First-principles data

crystal; case; method; remark; total electron impact ionisation cross-section at 70 eV [Å²]; total electron impact ionisation cross-section at 100 eV [Å²]; total electron impact ionisation cross-section at 200 eV [Å²]; total electron impact ionisation cross-section at 500 eV [Å²]; total electron impact ionisation cross-section at 1000 eV [Å²]
gaseous GaMe2(iBu); name: isobutyldimethylgallium; binary-encounter-Bethe (BEB) theory on Hartree-Fock orbitals with an ωB97M-V threshold; not checked against measurements; 19.8; 19.3; 15.3; 9.13; 5.60
gaseous VBr4; name: vanadium tetrabromide; binary-encounter-Bethe (BEB) theory on Hartree-Fock orbitals with an ωB97M-V threshold; "not checked against measurements; its ionization threshold is unsure; Hartree-Fock's electronic state may differ from DFT's"; 17.9; 17.0; 13.0; 7.43; 4.46
gaseous TeH(vinyl); name: hydrido(vinyl)tellurium; binary-encounter-Bethe (BEB) theory on Hartree-Fock orbitals with an ωB97M-V threshold; not checked against measurements; 10.4; 9.68; 7.24; 4.06; 2.42
gaseous RhH(CO)3; name: tricarbonylhydridorhodium; binary-encounter-Bethe (BEB) theory on Hartree-Fock orbitals with an ωB97M-V threshold; "not checked against measurements; Hartree-Fock's electronic state may differ from DFT's"; 12.9; 13.1; 11.2; 7.03; 4.38
gaseous SiMeCl2; name: dichloro(methyl)silicon; binary-encounter-Bethe (BEB) theory on Hartree-Fock orbitals with an ωB97M-V threshold; not checked against measurements; 12.0; 11.4; 8.80; 5.02; 3.00
gaseous InMe3(PH3); name: trimethyl(phosphine)indium; binary-encounter-Bethe (BEB) theory on Hartree-Fock orbitals with an ωB97M-V threshold; not checked against measurements; 18.5; 17.8; 13.9; 8.17; 4.97
gaseous Ru(allyl)Br; name: (allyl)bromoruthenium; binary-encounter-Bethe (BEB) theory on Hartree-Fock orbitals with an ωB97M-V threshold; "not checked against measurements; Hartree-Fock's electronic state may differ from DFT's"; 16.2; 15.7; 12.4; 7.28; 4.41
gaseous IrOBr3; name: tribromooxoiridium; binary-encounter-Bethe (BEB) theory on Hartree-Fock orbitals with an ωB97M-V threshold; "not checked against measurements; Hartree-Fock's electronic state may differ from DFT's"; 16.7; 16.2; 12.7; 7.46; 4.52
gaseous Si(OH)(OEt); name: ethoxo(hydroxo)silicon; binary-encounter-Bethe (BEB) theory on Hartree-Fock orbitals with an ωB97M-V threshold; not checked against measurements; 11.2; 11.1; 9.02; 5.39; 3.29
gaseous MeNH2; name: methylamine; binary-encounter-Bethe (BEB) theory on Hartree-Fock orbitals with an ωB97M-V threshold; not checked against measurements; 5.67; 5.58; 4.48; 2.64; 1.60
gaseous GeMe(OH); name: hydroxo(methyl)germanium; binary-encounter-Bethe (BEB) theory on Hartree-Fock orbitals with an ωB97M-V threshold; not checked against measurements; 8.24; 7.95; 6.25; 3.64; 2.20
gaseous AsH2Me; name: methylarsine; binary-encounter-Bethe (BEB) theory on Hartree-Fock orbitals with an ωB97M-V threshold; not checked against measurements; 7.75; 7.28; 5.47; 3.07; 1.83
gaseous Me2NNH2; name: 1,1-dimethylhydrazine; binary-encounter-Bethe (BEB) theory on Hartree-Fock orbitals with an ωB97M-V threshold; not checked against measurements; 10.2; 10.1; 8.15; 4.84; 2.94
gaseous GeBrI; name: bromoiodogermylene; binary-encounter-Bethe (BEB) theory on Hartree-Fock orbitals with an ωB97M-V threshold; not checked against measurements; 12.7; 11.6; 8.36; 4.57; 2.68
gaseous PtCl; name: platinum monochloride; binary-encounter-Bethe (BEB) theory on Hartree-Fock orbitals with an ωB97M-V threshold; "not checked against measurements; Hartree-Fock's electronic state may differ from DFT's"; 10.0; 9.67; 7.69; 4.54; 2.76
gaseous SnH3(OiPr); name: trihydrido(isopropoxo)tin; binary-encounter-Bethe (BEB) theory on Hartree-Fock orbitals with an ωB97M-V threshold; not checked against measurements; 14.3; 13.8; 10.9; 6.37; 3.85
gaseous YBr2(NH2); name: amidodibromoyttrium; binary-encounter-Bethe (BEB) theory on Hartree-Fock orbitals with an ωB97M-V threshold; "not checked against measurements; Hartree-Fock's electronic state may differ from DFT's"; 14.7; 13.9; 10.6; 6.07; 3.63
gaseous GeCl2(thf); name: dichloro(tetrahydrofuran)germanium; binary-encounter-Bethe (BEB) theory on Hartree-Fock orbitals with an ωB97M-V threshold; not checked against measurements; 20.4; 19.8; 15.6; 9.09; 5.49
gaseous StBu; name: tert-butanethiyl radical; binary-encounter-Bethe (BEB) theory on Hartree-Fock orbitals with an ωB97M-V threshold; not checked against measurements; 14.0; 13.5; 10.5; 6.08; 3.66
gaseous WHCl; name: chlorohydridotungsten; binary-encounter-Bethe (BEB) theory on Hartree-Fock orbitals with an ωB97M-V threshold; "not checked against measurements; Hartree-Fock's electronic state may differ from DFT's"; 9.45; 8.95; 6.88; 3.95; 2.38
gaseous Sc(OMe)3; name: trimethoxoscandium; binary-encounter-Bethe (BEB) theory on Hartree-Fock orbitals with an ωB97M-V threshold; "not checked against measurements; Hartree-Fock's electronic state may differ from DFT's"; 16.2; 16.3; 13.5; 8.22; 5.05
gaseous AlMe3(NHMe2); name: (dimethylamine)trimethylaluminium; binary-encounter-Bethe (BEB) theory on Hartree-Fock orbitals with an ωB97M-V threshold; not checked against measurements; 20.5; 19.8; 15.4; 8.89; 5.35
gaseous BCl2(SMe); name: dichloro(methanethiolato)borane; binary-encounter-Bethe (BEB) theory on Hartree-Fock orbitals with an ωB97M-V threshold; not checked against measurements; 13.8; 13.2; 10.2; 5.87; 3.53
gaseous B(CO); name: carbonylboron; binary-encounter-Bethe (BEB) theory on Hartree-Fock orbitals with an ωB97M-V threshold; not checked against measurements; 4.55; 4.51; 3.68; 2.22; 1.37
gaseous HfCl(NH2)3; name: triamidochlorohafnium; binary-encounter-Bethe (BEB) theory on Hartree-Fock orbitals with an ωB97M-V threshold; "not checked against measurements; Hartree-Fock's electronic state may differ from DFT's"; 14.8; 14.4; 11.6; 6.82; 4.14
gaseous VS2; name: vanadium disulfide; binary-encounter-Bethe (BEB) theory on Hartree-Fock orbitals with an ωB97M-V threshold; "not checked against measurements; its ionization threshold is unsure; Hartree-Fock's electronic state may differ from DFT's"; 10.6; 10.1; 7.81; 4.53; 2.74
gaseous SbF2; name: antimony difluoride; binary-encounter-Bethe (BEB) theory on Hartree-Fock orbitals with an ωB97M-V threshold; not checked against measurements; 5.42; 5.50; 4.68; 2.93; 1.83
gaseous AlCl2; name: aluminium dichloride; binary-encounter-Bethe (BEB) theory on Hartree-Fock orbitals with an ωB97M-V threshold; not checked against measurements; 9.15; 8.62; 6.50; 3.66; 2.18
gaseous Sb(NH2)3; name: triamidoantimony; binary-encounter-Bethe (BEB) theory on Hartree-Fock orbitals with an ωB97M-V threshold; not checked against measurements; 11.9; 11.5; 9.08; 5.30; 3.20
gaseous BiO; name: bismuth monoxide; binary-encounter-Bethe (BEB) theory on Hartree-Fock orbitals with an ωB97M-V threshold; not checked against measurements; 5.75; 5.41; 4.14; 2.38; 1.43
gaseous SiH(SH); name: hydrido(sulfanyl)silicon; binary-encounter-Bethe (BEB) theory on Hartree-Fock orbitals with an ωB97M-V threshold; not checked against measurements; 8.04; 7.38; 5.37; 2.95; 1.74
gaseous i-Si4H10; name: isotetrasilane; binary-encounter-Bethe (BEB) theory on Hartree-Fock orbitals with an ωB97M-V threshold; not checked against measurements; 16.9; 15.6; 11.4; 6.25; 3.68